| Crystal | System | Theory | Remark | Result |
|---|---|---|---|---|
| GaAs | C_Ga, neutral charge state, 1 unpaired electron, defect concentration 1 × 10²⁰ cm⁻³ | PBEsol (partly with r2SCAN force constants) + T-matrix and Boltzmann transport | the same calculation in r2SCAN missed its lab check; leaves out scattering by the defect's spin or reorientation; the change in the bonds probably reaches beyond the atoms calculated; from a small supercell, whose images affect the defect strongly | relative decrease in lattice thermal conductivity κL at 300 K 28 %; excess thermal resistivity at 300 K 11 m K/kW |
| GaSb | As_Ga, using elemental reference phases for the atomic chemical potentials | HSE06 hybrid DFT | an unsure finite-size correction; not checked against measurements | defect formation energy at mid-gap 1.94 eV; stable charge state q at midgap EF 1 e; formation energy in the +2 charge state with the Fermi level at the valence band maximum 1.41 eV; formation energy in the +1 charge state with the Fermi level at the valence band maximum 1.50 eV; formation energy in the 0 charge state with the Fermi level at the valence band maximum 1.94 eV |
| rutile TiO₂ with 1 Ti replaced by Be and 2 by Sb in a supercell of 8 formula units | most stable of the configurations tested, unstressed P1 structure, axes as in ideal rutile with a ≤ b | PBEsol on r2SCAN+rVV10 geometries | not checked against measurements; the rutile cell is partly reconstructed | average BEC of Be along a 2.30 e; average Born dynamical charge of Be along b 1.76 e; average Born effective charge of Be along the c axis 2.60 e; average BEC of Sb along a 5.51 e; average Born dynamical charge of Sb along b 5.91 e; average Born effective charge of Sb along the c axis 4.80 e |
| substrate-free cubic CeO₂ film (Fm-3m fluorite phase, (111) orientation, 5 cation layers) | H₂O coverage of 5 per 51 Å² on each side | one-shot HSE06 on r2SCAN+rVV10 orbitals and geometries | not checked against measurements | energy relative to the bulk cubic (fluorite, Fm-3m) phase and free H2O at 0 K -57.3 meV per cation |
| antifluorite Ir₂P | r2SCAN lattice parameters and atomic positions | PBEsol + Boltzmann transport with a constant relaxation time | the same calculation in r2SCAN missed its lab check on Hall coefficients for a constant mean free path; the lattice has imaginary phonons at 295 K in one or more functionals | weak-field ordinary Hall coefficient at 295 K 1.55 ×10⁻¹⁰ m³/C |
| gas-phase reaction W(CH3)6 → W(CH3)5 + CH3 | - | a collision-limit estimate on PBE0-D3(BJ) with Lindemann falloff | not checked against measurements | log10 of the upper-bound rate coefficient in s⁻¹ (300 °C, 100 Pa N₂ buffer gas) 5.7 |
| wurtzite BeO | Hᵢ, charge -1, atom: O with 4 Be at 1.58 to 1.68 Å, 2.0 Å from the defect | r2SCAN meta-GGA | - | ground-state Bader charge of O -1.72 e; Bader charge difference Δq of O (defective minus pristine crystal) 0.00 e |
| amorphous SiO₂ with 4.1 OH/nm² | band of the Si-Cl stretch of Cl bonded to Si (mixed with the skeletal bend at Si bonded to two C, Cl and O; one mode per cell) at the reacting site after the step O-H* + SiMe3Cl → O-SiMe2Cl* + CH4, simulation cell of 1.5 nm² | rev-vdW-DF2 | not checked against measurements; one small patch, and a learned potential made the glass; the product may have lower forms; less sure, as it couples to atoms that were held | infrared intensity per cell for polarization perpendicular to the surface 2.9 km/mol |